First-principles data

With r2SCAN meta-GGA, we obtain for an O atom (bonded to 3 In and 1 Ga; 3.24 Å from the defect) at an O vacancy (charge 0; the missing O was bonded to 3 In and 1 Zn; nearest metals Zn at 1.6 Å, In at 1.6 Å, In at 2.3 Å, In at 2.5 Å and Ga at 3.6 Å) in amorphous InGaZnO4 (remark: not checked against measurements; a learned potential made the glass; with the core hole its sign may differ) an initial-state O 1s binding-energy shift (relative to its element's mean in the defect-free film) of 0.16 eV and an initial-state O 1s binding-energy shift (relative to the same atom without the defect) of -0.09 eV.

Calculations on the gas-phase reaction AsH2(NH2) → AsH2 + NH2 with ωB97M(2)//PBE0-D3(BJ) (remark: not checked against measurements) yield a bond dissociation enthalpy at 298 K of 275.1 kJ/mol.

With B2GP-PLYP-D3(BJ)//ωB97X-D3(BJ), we obtain for the gas-phase dissociative ionization e⁻ + Y(OMe) → Y⁺ + OCH3 + 2 e⁻ (remark: not checked against measurements; a ground state's spin is unsure) a thermochemical threshold energy at 0 K of 11.39 eV.

With LAK on r²SCAN geometries, we obtain for an O atom (bonded to 3 In and 1 Ga; 2.89 Å from the defect) at interstitial H (charge +1; as a hydroxyl; nearest metals Ga at 2.4 Å, Ga at 2.7 Å, In at 2.7 Å, Zn at 2.8 Å and Ga at 2.9 Å) in a-In–Ga–Zn–O with cation ratio In:Ga:Zn = 2:3:1 (remark: such values missed their lab check; a learned potential made the glass) a quadrupole coupling C_Q of ¹⁷O of -3.21 MHz.

Calculations on the gas-phase dissociation GaMe(NMe2)2⁺ → GaMe(NMe2) + NMe2⁺ with ωB97M-V//ωB97X-D3(BJ) (remark: not checked against measurements; a ground state's spin is unsure; the ion is taken intact, though it has a lower isomer) yield a dissociation energy at 0 K of 4.73 eV.

Calculations on gaseous Ti(C5Me5)(OMe)2 (name: dimethoxo(pentamethylcyclopentadienyl)titanium) with ωB97X-D3(BJ) yield a shortest Ti-C distance (center to ligand) of 2.323 Å, a longest Ti-C distance (center to ligand) of 2.343 Å, a Ti-O distance (center to ligand) of 1.820 Å, a C5Me5-Ti-O angle of 123 degrees and a O-Ti-O angle of 114 degrees.

Calculations on a single layer of SnS-type SnS (at -2% strain along the armchair axis with the other axis held, uniform polarization reversal at fixed lattice, s is the path length over all atoms) with r²SCAN+rVV10 (remark: not checked against measurements) yield an energy relative to the start at s = 0.13 Å of 16.8 meV per 4-atom cell, an energy relative to the start at s = 0.25 Å of 46.0 meV per 4-atom cell, an energy relative to the start at s = 0.41 Å of 65.0 meV per 4-atom cell, an energy relative to the start at s = 0.54 Å of 59.5 meV per 4-atom cell and an energy relative to the start at s = 0.63 Å of 56.6 meV per 4-atom cell.

With r²SCAN+rVV10, we obtain for a monoclinic P21/c Hf0.5Zr0.5O2 (001) film sandwiched between short-circuited W(110) electrodes (8 cation planes thick, ordered alloy, clamped to the polar phase's lattice, twofold axis a along the polar phase's long axis, bcc W strained to fit the film, abrupt single-domain model, planes counted from an interface, mean of both sides) (remark: not checked against measurements) a mean cation Bader charge in cation plane 1 of 2.41 e, a mean cation Bader charge in cation plane 2 of 2.66 e, a mean cation Bader charge in cation plane 3 of 2.66 e and a mean cation Bader charge in cation plane 4 of 2.66 e.

Calculations on gaseous AlCl3(thf) (name: trichloro(tetrahydrofuran)aluminium) with B2GP-PLYP-D3(BJ)//ωB97X-D3(BJ) (remark: not checked against measurements; the ion is at best metastable; a dipole-bound anion wouldn't show in this basis) yield an adiabatic electron affinity (the anion is in loosely held pieces) of -0.01 eV.

Calculations on the gas-phase reaction CH3NNH → CH3NN + H with a collision-limit estimate on CCSD(T)//PBE0-D3(BJ) with Lindemann falloff (remark: not checked against measurements) yield a log10 of an upper bound on the rate constant in s⁻¹ (300 °C, in 100 Pa of N2) of -10.0.

With HSE06 (partly with r²SCAN force constants) + T-matrix, we obtain for Si-site Fe (Fe_{Si}) in beta-trisilicon tetranitride (charge -2, 4 unpaired electrons) (remark: not checked against measurements; the defect's scattering is probably a little low; a weak resonance can come from the cell's size; leaves out scattering by the defect's spin or reorientation; this method makes the pure crystal's conductivity far too high) a resonant phonon-scattering frequency of 3.8 THz.

Calculations on H3O⁺-assisted Si–C bond cleavage by HF in the low-k organosilicate cluster model Si(OSiH3)3-CH3 in aqueous solution (3 further explicit waters, etchant at 1 mol/L, its parts already together, associative path) with ωB97M-V/SMD//B3LYP-D4 (remark: this method missed its lab check) yield a gas-phase electronic part of the Gibbs energy barrier at 25 °C of 96.1 kJ/mol, a continuum solvation part of the Gibbs energy barrier at 25 °C of 7.2 kJ/mol, a zero-point part of the Gibbs energy barrier at 25 °C of 9.1 kJ/mol, a thermal enthalpy part of the Gibbs energy barrier at 25 °C of -2.0 kJ/mol and an entropic (-TΔS) part of the Gibbs energy barrier at 25 °C of 63.7 kJ/mol.

With ωB97X-D3(BJ), we obtain for the gas-phase protolysis Mo(CH2CHCH2)Cp(CO)2 + CH3OH → Mo(CH2CHCH2)(CH3O)(CO)2 + CpH an activation entropy at 298 K and 1 bar (from separated reactants, singlet path) of -165.1 J/(mol K) and a zero-point contribution to the activation enthalpy (from separated reactants, singlet path) of -10.0 kJ/mol.

Calculations on the aqueous cleavage of the Ge-S bond of Ge(OH)3-SGeH3 (a cluster model of sulfur-passivated germanium) by H3PO4 (3 further explicit waters, etchant at 1 mol/L, associative path) with r²SCAN-D4/SMD//B3LYP-D4 (remark: this method missed its lab check) yield a Gibbs energy of the reactant complex relative to the separated reactants (25 °C) of 15.5 kJ/mol, a Gibbs energy of the first transition state relative to the separated reactants (Ge-O forms and H transfer, 25 °C) of 54.4 kJ/mol, a Gibbs energy of the intermediate relative to the separated reactants (adduct, 25 °C) of 21.1 kJ/mol, a Gibbs energy of the second transition state relative to the separated reactants (Ge-S breaks and H transfer, 25 °C) of 70.0 kJ/mol and a Gibbs energy of the product complex relative to the separated reactants (25 °C) of 30.5 kJ/mol.

With B2GP-PLYP-D3(BJ)//ωB97X-D3(BJ), we obtain for the gas-phase ion-pair formation e⁻ + BCl(OMe) → BCl⁻ + OCH3⁺ (rearranged) + e⁻ (remark: not checked against measurements) a thermochemical threshold energy at 0 K of 11.49 eV.

Calculations on the product complex of the gas-phase oxygen transfer RhCl(PF3) + N2O → RhOCl(PF3) + N2 (triplet) with PW6B95-D3(BJ)//ωB97X-D3(BJ) (remark: not checked against measurements) yield an enthalpy at 298 K relative to the separated reactants of -177.1 kJ/mol.

Calculations on a nitrogen–boron divacancy (Va_{N}–Va_{B}) in h-boron nitride (space group P6_3/mmc) (at the measured lattice, charge -1, spin 1/2, about C2v symmetry, nucleus: B with 3 N at 1.40 to 1.50 Å, 1.4 Å from the atom with the most spin, mean of 2 alike) with PBEsol on HSE06 geometries yield an isotropic ¹¹B hyperfine coupling a of 15.3 MHz, an axial ¹¹B hyperfine coupling b (A∥ = a + 2b) of 4.96 MHz, a quadrupole coupling eQVzz/h of ¹¹B of 3.16 MHz and a net spin on the atom (in its Voronoi cell) of 0.016 electrons.

With PBEsol ΔSCF on r²SCAN geometries, we obtain for In-site Zn (Zn_{In}) in c-diindium trioxide (charge -1, on the In site with 6 O at 2.18 Å, atom: O with 3 In at 2.11 to 2.20 Å and 1 Zn at 2.17 Å, 2.2 Å from the defect) (remark: such values missed their lab check) a core-level O 1s binding-energy shift (relative to the perfect crystal) of -0.63 eV.

With HSE06 hybrid DFT, we obtain for an O vacancy with added 2 H near the interface of amorphous Al2O3 on amorphous InGaZn4O7 (0.7 Å into the amorphous Al2O3 from interface 1) (remark: one site in one model; includes a wider rearrangement of the stack; a lower structure may be missing; the passivant doesn't stay bonded at the defect; not checked against measurements) a binding energy (positive if bound) relative to 2 separate atoms of interstitial H 4.5 Å into the amorphous Al2O3 (Fermi level at the VBM of amorphous InGaZn4O7) of -0.38 eV, a binding energy (positive if bound) relative to 2 separate atoms of interstitial H 4.5 Å into the amorphous Al2O3 (Fermi level at mid-gap of amorphous InGaZn4O7) of -0.38 eV and a binding energy (positive if bound) relative to 2 separate atoms of interstitial H 4.5 Å into the amorphous Al2O3 (Fermi level at the CBM of amorphous InGaZn4O7) of -0.38 eV.

With LAK on r²SCAN geometries, we obtain for an H atom (neighbours In at 1.74 Å (which has 5 O); nearest O at 2.88 and 2.96 Å) at interstitial H (charge -1; as H on metal; nearest metals In at 1.7 Å, In at 3.1 Å, In at 3.3 Å, Ga at 3.6 Å and Zn at 3.7 Å) in amorphous In-Ga-Zn oxide (In:Ga:Zn = 3:1:2) (remark: such values missed their lab check, which had only other elements; a learned potential made the glass; usually not the lowest form at this charge) a quadrupole coupling C_Q of ²H of 0.059 MHz and a field-gradient asymmetry η of 0.04.

Calculations on CHCHCHC adsorbed on Ru(0001) precovered with 3.9 N per nm² (1.02 nm² cell) with optB88-vdW//rev-vdW-DF2 (remark: the same calculation in rev-vdW-DF2 missed its lab check on clean surfaces; the layer rearranges into a higher form than its reference, and a lower one may exist; the search may have missed a lower arrangement of the layer) yield a formation energy (against CH4(g) and H2(g)) of 4.10 eV and a change in adsorption energy from the clean surface (positive if weaker) of 0.89 eV.

With RPBE + defect scattering theory, we obtain for Si-site B (B_{Si}) in zirconium disilicide (space group Cmcm) (the 4c Si site whose nearest neighbor is Si at 2.60 Å) (remark: not checked against measurements; may not be converged with the cell's size) a residual resistivity in the dilute limit (averaged over directions) of 2.15 μΩ cm per at.%.

With ωB97M-V//ωB97X-D3(BJ), we obtain for the gas-phase dissociative ionization e⁻ + Si2H5 → SiH3SiH + H⁺ + 2 e⁻ (remark: not checked against measurements) a thermochemical threshold energy at 0 K of 16.36 eV.

Calculations on wurtzite-type AlN with magnesium substituted on 16.7% and silicon on 16.7% of the cation sites ((0001) film at +2% biaxial strain, one quasi-random Al32Mg8Si8N48 cell, single domain) with r²SCAN+rVV10 (remark: not checked against measurements) yield a piezoelectric constant e33 of 1.86 C/m², a piezoelectric constant e31 of -0.47 C/m², a piezoelectric constant e15 of -0.17 C/m² and a piezoelectric constant e31,f of a clamped film of -1.12 C/m².